Computed values

With AMSET without the carriers' screening of phonons (r2SCAN's bands fitted to HSE06's, with spin-orbit coupling), we obtain for HfGeO3 in R-3 a hole mobility at 900 K (AMSET) of 4 cm²/(V s), an AMSET-calculated p-type power factor maximized over carrier concentration at 900 K of 2.3 μW/(cm K²), an AMSET thermopower at 900 K for 10¹⁹ cm⁻³ hole doping of 367 μV/K, a dimensionless figure of merit at 900 K, optimized over hole concentration, for an assumed phonon thermal conductivity of 0.18, an AMSET hole mobility along the second-best axis at 900 K of 5 cm²/(V s) and a hole POP scattering rate at 900 K (undoped crystal) of 484.5 per ps.
With AMSET without the carriers' screening of phonons (r2SCAN's bands fitted to HSE06's, with spin-orbit coupling), we obtain for SnGe₂O₆ in C2/c a hole mobility at 900 K (AMSET) of 0.0 cm²/(V s), an AMSET-calculated p-type power factor maximized over carrier concentration at 900 K of 0.8 μW/(cm K²), an AMSET thermopower at 900 K for 10¹⁹ cm⁻³ hole doping of 646 μV/K, a dimensionless figure of merit at 900 K, optimized over hole concentration, for an assumed phonon thermal conductivity of 0.07, an AMSET hole mobility along the second-best axis at 900 K of 0.0 cm²/(V s) and a hole POP scattering rate at 900 K (undoped crystal) of 1422.8 per ps.
Calculations on GeSeS in I2₁2₁2₁ (temperature: 900, bands: hse06, carriers: holes, doping: 19) with AMSET without the carriers' screening of phonons (r2SCAN's bands fitted to HSE06's, with spin-orbit coupling) yield a hole mobility at 900 K (AMSET) of 2 cm²/(V s), an AMSET hole mobility along the second-best axis at 900 K of 2 cm²/(V s), a fraction of hole scattering due to polar phonons in the pure crystal at 900 K of 90 %, a hole POP scattering rate at 900 K (undoped crystal) of 450.7 per ps, a hole mobility at p = 10¹⁹ cm⁻³ and 900 K (AMSET) of 1 cm²/(V s) and a σ (p = 10¹⁹ cm⁻³, 900 K, AMSET) of 2 S/cm.
With AMSET without the carriers' screening of phonons (r2SCAN's bands fitted to HSE06's, with spin-orbit coupling), we obtain for MgBeSi2Sb4 in I-4 a hole mobility at 900 K (AMSET) of 170 cm²/(V s), an AMSET-calculated p-type power factor maximized over carrier concentration at 900 K of 53.7 μW/(cm K²), an AMSET thermopower at 900 K for 10¹⁹ cm⁻³ hole doping of 393 μV/K, a dimensionless figure of merit at 900 K, optimized over hole concentration, for an assumed phonon thermal conductivity of 2.12, an AMSET hole mobility along the second-best axis at 900 K of 166 cm²/(V s) and a hole POP scattering rate at 900 K (undoped crystal) of 16.6 per ps.
Calculations on Ca₂AsBr in R-3m (temperature: 900, bands: hse06, carriers: holes, doping: 19) with AMSET without the carriers' screening of phonons (r2SCAN's bands fitted to HSE06's, without spin-orbit coupling) yield a hole mobility at 900 K (AMSET) of 1 cm²/(V s), an AMSET hole mobility along the second-best axis at 900 K of 1 cm²/(V s), a fraction of hole scattering due to polar phonons in the pure crystal at 900 K of 94 %, a hole POP scattering rate at 900 K (undoped crystal) of 872.3 per ps, a hole mobility at p = 10¹⁹ cm⁻³ and 900 K (AMSET) of 1 cm²/(V s) and a σ (p = 10¹⁹ cm⁻³, 900 K, AMSET) of 1 S/cm.
Calculations on Zn₃BeTe₄ in I-42m (temperature: 900, bands: hse06, carriers: holes, doping: 19) with AMSET without the carriers' screening of phonons (r2SCAN's bands fitted to HSE06's, with spin-orbit coupling) yield a hole mobility at 900 K (AMSET) of 28 cm²/(V s), an AMSET hole mobility along the second-best axis at 900 K of 27 cm²/(V s), a fraction of hole scattering due to polar phonons in the pure crystal at 900 K of 92 %, a hole POP scattering rate at 900 K (undoped crystal) of 113.2 per ps, a hole mobility at p = 10¹⁹ cm⁻³ and 900 K (AMSET) of 24 cm²/(V s) and a σ (p = 10¹⁹ cm⁻³, 900 K, AMSET) of 38 S/cm.
Calculations on Tl₂CdSnTe₄ in I-42m (temperature: 900, bands: hse06, carriers: holes, doping: 19) with AMSET without the carriers' screening of phonons (r2SCAN's bands fitted to HSE06's, with spin-orbit coupling) yield a hole mobility at 900 K (AMSET) of 11 cm²/(V s), an AMSET hole mobility along the second-best axis at 900 K of 14 cm²/(V s), a fraction of hole scattering due to polar phonons in the pure crystal at 900 K of 94 %, a hole POP scattering rate at 900 K (undoped crystal) of 301.6 per ps, a hole mobility at p = 10¹⁹ cm⁻³ and 900 K (AMSET) of 11 cm²/(V s) and a σ (p = 10¹⁹ cm⁻³, 900 K, AMSET) of 17 S/cm.
With AMSET without the carriers' screening of phonons (r2SCAN's bands fitted to HSE06's, with spin-orbit coupling), we obtain for Mg2CdSe3 in Cmc21 (temperature: 900, bands: hse06, carriers: holes, doping: 19) a hole mobility at 900 K (AMSET) of 2 cm²/(V s), an AMSET hole mobility along the second-best axis at 900 K of 2 cm²/(V s), a fraction of hole scattering due to polar phonons in the pure crystal at 900 K of 93 %, a hole POP scattering rate at 900 K (undoped crystal) of 423.6 per ps, a hole mobility at p = 10¹⁹ cm⁻³ and 900 K (AMSET) of 2 cm²/(V s) and a σ (p = 10¹⁹ cm⁻³, 900 K, AMSET) of 4 S/cm.
With AMSET without the carriers' screening of phonons (r2SCAN's bands fitted to HSE06's, with spin-orbit coupling), we obtain for tetragonal PbTiO₃ in P4mm a hole mobility at 900 K (AMSET) of 6 cm²/(V s), an AMSET-calculated p-type power factor maximized over carrier concentration at 900 K of 6.1 μW/(cm K²), an AMSET thermopower at 900 K for 10¹⁹ cm⁻³ hole doping of 412 μV/K, a dimensionless figure of merit at 900 K, optimized over hole concentration, for an assumed phonon thermal conductivity of 0.39, an AMSET hole mobility along the second-best axis at 900 K of 8 cm²/(V s) and a hole POP scattering rate at 900 K (undoped crystal) of 428.9 per ps.
With AMSET without the carriers' screening of phonons (r2SCAN's bands fitted to HSE06's, with spin-orbit coupling), we obtain for Mg3ZnO4 in Pm-3m a hole mobility at 900 K (AMSET) of 3 cm²/(V s), an AMSET-calculated p-type power factor maximized over carrier concentration at 900 K of 8.6 μW/(cm K²), an AMSET thermopower at 900 K for 10¹⁹ cm⁻³ hole doping of 536 μV/K, a dimensionless figure of merit at 900 K, optimized over hole concentration, for an assumed phonon thermal conductivity of 0.60, an AMSET hole mobility along the second-best axis at 900 K of 3 cm²/(V s) and a hole POP scattering rate at 900 K (undoped crystal) of 596.7 per ps.
Calculations on schafarzikite-type ZnSb₂O₄ (temperature: 900, carriers: holes, doping: 19) with AMSET, without screening, in r2SCAN with spin-orbit coupling yield a hole mobility at 900 K (AMSET) of 1 cm²/(V s), an AMSET thermopower at 900 K for 10¹⁹ cm⁻³ hole doping of 578 μV/K and an AMSET-calculated p-type power factor maximized over carrier concentration at 900 K of 3.7 μW/(cm K²).
With AMSET without the carriers' screening of phonons (r2SCAN's bands fitted to HSE06's, with spin-orbit coupling), we obtain for MgCd2ZnTe4 in I-4 a hole mobility at 900 K (AMSET) of 13 cm²/(V s), an AMSET-calculated p-type power factor maximized over carrier concentration at 900 K of 14.1 μW/(cm K²), an AMSET thermopower at 900 K for 10¹⁹ cm⁻³ hole doping of 444 μV/K, a dimensionless figure of merit at 900 K, optimized over hole concentration, for an assumed phonon thermal conductivity of 0.78, an AMSET hole mobility along the second-best axis at 900 K of 13 cm²/(V s) and a hole POP scattering rate at 900 K (undoped crystal) of 185.4 per ps.